1. LiLa$_{3}$Ti$_{2}$O$_{9}$ (space group P2$_{1}$/c): r²SCANh, of the electrons alone, at long wavelengths birefringence δ 0.014, n 2.189
2. Au$_{4}$SiO$_{4}$ (space group P4$_{2}$/n): AMSET without the carriers' screening of phonons (r²SCAN's bands fitted to HSE06's, with spin-orbit coupling) relative contribution of polar optical phonons to hole scattering in the pure crystal at 600 K 73 %, AMSET p-type PF_best/PF_worst at 600 K and the optimal doping for the best axis 2.8, AMSET best-axis power factor S²σ at optimal hole doping at 600 K 13.3 μW/(cm K²), σ (p = 10¹⁹ cm⁻³, 600 K, AMSET) 8 S/cm, hole mobility at p = 10¹⁹ cm⁻³ and 600 K (AMSET) 5 cm² V⁻¹ s⁻¹
3. Ag$_{2}$SiS$_{3}$ (space group Cc), (11$\bar{1}$)-oriented surface: r2SCAN meta-GGA surface energy 0.36 J m⁻²
4. double perovskite Ca$_{3}$TeO$_{6}$: r²SCAN, at 300 K with vibrations equilibrium volume at 300 K (r2SCAN + phonons) 13.14 Å³ per atom
5. CoPtF$_{6}$ (space group R$\bar{3}$): r2SCAN meta-GGA formation energy per atom -1.84 eV atom⁻¹
6. TlAgCd$_{2}$Se$_{4}$ (space group Cm), (010)-oriented surface: r²SCAN+rVV10 surface energy 0.40 J m⁻²
7. Ba$_{2}$PdGa$_{7}$ (space group P$\bar{4}$m2), (112)-oriented surface: r2SCAN meta-GGA electron work function 3.49 eV
8. BaGd2Se4 (space group Pnma): HSE06 hybrid DFT theoretical band gap 2.19 eV
9. ZrRhCu (space group Pnma): r2SCAN meta-GGA bulk modulus 163 GPa
10. B2 ScZn (space group Pm-3m): r2SCAN meta-GGA net magnetization 0.00 Bohr magnetons per atom
11. Sr$_{2}$MnMoO$_{6}$ (space group I4/mmm): r2SCAN meta-GGA net magnetization 0.32 Bohr magnetons per atom
12. AlGeO$_{3}$ (space group P$\bar{3}$1m), gap: HSE06, wavelength: 171, thickness: 500: r²SCAN with independent particles and HSE06's gap, at long wavelengths static refractive index in the independent-particle approximation 1.78, IPA birefringence Δn(0) in the static limit 0.042
13. YNi$_{2}$Ga$_{5}$ (space group Immm): r2SCAN meta-GGA crystallographic density D$_{x}$ 7.22 g/cm^3, decomposition energy ΔE$_{d}$ (compound minus competing phases) 49 meV per atom, cohesion energy 3.96 eV atom⁻¹, electronic DOS g(E$_{F}$) 0.28 per eV per atom
14. Zr$_{3}$Ag$_{4}$Zn$_{2}$ (space group Cccm): r²SCAN, with independent particles optical constant k of the film at 365 nm 2.66, index of refraction of the film at 365 nm 1.48
15. Bi$_{2}$TeS$_{2}$ (space group R3m): strained cells' levels (r²SCAN, without spin-orbit coupling) CBM deformation potential E$_{def}$ 4.2 eV
16. ZrNb$_{2}$C$_{3}$ (space group P$\bar{3}$m1): r2SCAN meta-GGA CIELAB a* − b* 10.1
17. GeO (space group P212121): r2SCAN meta-GGA crystallographic density D$_{x}$ 4.77 g/cm^3, decomposition energy ΔE$_{d}$ (compound minus competing phases) 190 meV per atom, cohesion energy 4.53 eV atom⁻¹
18. CuInSiS4 (space group I-4): Boltzmann equation in r²SCAN r2SCAN BTE coherent share of κ$_{lat}$ at 300 K 1.14 %, κ$_{L}$,max/κ$_{L}$,min at 300 K (r2SCAN, BTE) 1.39, lattice thermal conductivity along the least conductive direction at 300 K (BTE, r2SCAN) 6.94 W/mK, mean fractional phonon linewidth at T = 300 K from r²SCAN Boltzmann transport calculations 2.85 %, average lattice thermal conductivity at 300 K (r2SCAN) 7.84 W/mK
19. CdClF (space group P4/nmm): r²SCAN+rVV10 bulk modulus 47 GPa
20. NdMn$_{4}$Al$_{8}$ (space group I4/mmm): r2SCAN meta-GGA crystallographic density D$_{x}$ 4.67 g/cm^3, decomposition energy ΔE$_{d}$ (compound minus competing phases) 9 meV per atom, electronic DOS g(E$_{F}$) 0.32 per eV per atom
21. Ca$_{2}$Cd$_{5}$ (space group Ibam): Meep, on r²SCAN wire-grid PER at 193 nm 1.1 dB, TM transmittance of the wire-grid polarizer at 193 nm 19 %
22. dolomite-type MgCd(CO3)2 (space group R-3): the Bethe-Salpeter equation for an X-ray absorption spectrum (on r²SCAN's bands) BSE absorption cross-section at the first C K-edge peak 8.90 Mb
23. AuSCl (space group P-1): HSE06+D3 atomic volume 23.1 Å³ per atom
24. LiGe3SbTe5 (space group R3m): r2SCAN meta-GGA (remark: with spin-orbit coupling) decomposition energy ΔE$_{d}$ (compound minus competing phases) 53 meV per atom